DFT results

Cs3RbF4 (Im-3m) / GGA-PBEsol / crystallographic density Dx: 5.229 g cm⁻³ / average nearest-neighbour interatomic distance: 3.068 Å / a-axis lattice constant: 7.086 Å / mean F-site bond distance (CN = 8): 3.068 Å